Simulation summary

* Ru(cyclo[C(C(CH3)2)CHCHC(CH3)CHCH]) adsorbed on Ru(0001): rev-vdW-DF2 net atoms-in-molecules (AIM) charge of the adsorbate -0.36 e, ΔΦ upon adsorption (1 adsorbate per 1.59 nm²) -1.21 eV, top harmonic vibrational frequency of the adsorbed species 3093 cm-1
* SiH4 on hydroxylated m-ZrO2(-111) (2.3 terminal OH, 2.3 bridging OH, 2.3 H2O per nm²), adsorbed without dissociation, 0.75/nm²: r²SCAN+rVV10 net QTAIM charge of the adsorbate 0.02 e, vacuum energy level shift on adsorption -0.07 eV
* Pt(CH3)Cp adsorbed on Si-terminated PtSi(011) (axes b < a < c): rev-vdW-DF2 (remark: the surface itself rearranges) net atoms-in-molecules (AIM) charge of the adsorbate -1.42 e, ΔΦ upon adsorption (1 adsorbate per 1.58 nm²) -0.52 eV, top harmonic vibrational frequency of the adsorbed species 3106 cm-1
* cyclo[CH(SiI2)CHCHCHCH] adsorbed on Si/Ti-terminated Ti5Si3(0001): rev-vdW-DF2 (remark: the surface itself rearranges; the program warned about an electronic state) net atoms-in-molecules (AIM) charge of the adsorbate -1.09 e, ΔΦ upon adsorption (1 adsorbate per 1.44 nm²) -0.38 eV, top harmonic vibrational frequency of the adsorbed species 3155 cm-1
* CH3O adsorbed on Si-terminated t-WSi2(112): rev-vdW-DF2 net atoms-in-molecules (AIM) charge of the adsorbate -0.81 e, ΔΦ upon adsorption (1 adsorbate per 1.24 nm²) -0.17 eV, top harmonic vibrational frequency of the adsorbed species 3019 cm-1
* HF adsorbed on TiN(111), with a full layer of O in the places of the next N, and H on one O in three, coverage 1.08 per nm², intact: r²SCAN+rVV10 (remark: an idealized termination) net QTAIM charge of the adsorbate -0.05 e, ΔΦ 0.72 eV
* EtOH adsorbed on Si(110), with one H on each top Si atom, coverage 0.80 per nm², intact: r²SCAN+rVV10 net QTAIM charge of the adsorbate -0.01 e, vacuum energy level shift on adsorption -0.08 eV
* SiH on Si-terminated C54 TiSi2(111) with 17.6 preadsorbed Si atoms per nm², slab area 1.36 × 10⁻¹⁴ cm² per cell: rev-vdW-DF2 (remark: the surface itself rearranges; the layer rearranges into a lower form than its reference; an adsorbed state may be short-lived; the layer has a lower arrangement that the search missed; the search may have missed a lower arrangement of the layer) net atoms-in-molecules (AIM) charge of the adsorbate 0.11 e, Δφ on adsorption -0.16 eV, top harmonic vibrational frequency of the adsorbed species 2104 cm-1
* CH2N(CH)CH2 adsorbed on Pt(111): rev-vdW-DF2 net atoms-in-molecules (AIM) charge of the adsorbate 0.10 e, ΔΦ upon adsorption (1 adsorbate per 1.29 nm²) -0.85 eV, top harmonic vibrational frequency of the adsorbed species 3084 cm-1
* (CH3)2NNH2 adsorbed on N-precovered Rh(111) with 6.0 N atoms per nm², slab area 1.01 × 10⁻¹⁴ cm² per cell: rev-vdW-DF2 (remark: the layer has a lower arrangement that the search missed) net atoms-in-molecules (AIM) charge of the adsorbate 0.37 e, Δφ on adsorption -1.68 eV, top harmonic vibrational frequency of the adsorbed species 3350 cm-1
* MoH2 adsorbed on Si-terminated t-MoSi2(112): rev-vdW-DF2 net atoms-in-molecules (AIM) charge of the adsorbate -0.84 e, ΔΦ upon adsorption (1 adsorbate per 1.24 nm²) -0.01 eV, top harmonic vibrational frequency of the adsorbed species 1340 cm-1
* MgCp2 adsorbed on fluorinated monoclinic HfO2(001), with 7.6 bridging F per nm², adsorbed without dissociation, 0.95/nm²: r²SCAN+rVV10 (remark: partly dissociated, with a bond stretched by over 18%; one of several forms of this termination; the surface is metastable, as it has a lower form) net QTAIM charge of the adsorbate 0.24 e, vacuum energy level shift on adsorption -0.26 eV
* MoF6 adsorption on clean P4_2/mnm TiO2(110), adsorbed without dissociation, 0.87/nm²: r²SCAN+rVV10 (remark: the gap nearly closes, so it's sensitive to the cell and method; at best metastable, as a reacted form is lower in r2SCAN+rVV10) net QTAIM charge of the adsorbate -0.04 e, vacuum energy level shift on adsorption -0.65 eV
* CF4 adsorbed on α-cristobalite SiO2(101) with 2.4 OSiMe3 and 2.4 OH per nm², coverage 0.61 per nm², intact: r²SCAN+rVV10 (remark: one of several forms of this termination) net QTAIM charge of the adsorbate -0.03 e, vacuum energy level shift on adsorption 0.05 eV
* Ru(CH2C(CH)CH2) adsorbed on Ru/Si-terminated CsCl-type RuSi(110): rev-vdW-DF2 net atoms-in-molecules (AIM) charge of the adsorbate -0.75 e, ΔΦ upon adsorption (1 adsorbate per 0.97 nm²) -0.54 eV, top harmonic vibrational frequency of the adsorbed species 3083 cm-1
* CF4 adsorbed on Si0.5Ge0.5(100), with OH on each dimer's Si and H on its Ge, on alternate sides of the row, coverage 0.82 per nm², intact: r²SCAN+rVV10 (remark: one random arrangement of the alloy) net QTAIM charge of the adsorbate -0.03 e, vacuum energy level shift on adsorption 0.00 eV